Computed values

According to RPBE//rev-vdW-DF2, cubic nickel disilicide(110) [Fm-3m, #225] (remark: not checked against measurements) has a surface energy of 0.93 J/m2.

According to scalar-relativistic r²SCAN, an isolated system of one neutral palladium atom and one neutral hafnium atom (lowest electronic state found, relative to the separated-atom limit) (remark: not checked against measurements; lacks spin-orbit coupling, which matters here) has an interaction energy (1.1 Å apart) of 135.7 eV, an interaction energy (1.2 Å apart) of 82.93 eV, an interaction energy (1.3 Å apart) of 50.35 eV, an interaction energy (1.4 Å apart) of 29.69 eV, an interaction energy (1.5 Å apart) of 16.64 eV and an interaction energy (1.6 Å apart) of 8.463 eV.